Simulation summary

Task: estimate the r2SCAN meta-GGA result for a Zn atom (bonded to 5 O; 3.93 Å from the defect) at an O vacancy (charge 0; the missing O was bonded to 1 In, 1 Ga and 2 Zn; nearest metals Ga at 1.8 Å, In at 2.3 Å, Zn at 2.5 Å, Zn at 2.5 Å and Zn at 3.2 Å) in InGaZnO<sub>4</sub> (amorphous) (remark: not checked against measurements; a learned potential made the glass; with the core hole its sign may differ).
Answer: Zn 1s binding energy shift in the initial-state approximation, relative to the Zn mean in the pristine film -0.32 eV and initial-state chemical shift of the Zn 1s XPS binding energy from the same atom's defect-free value 0.16 eV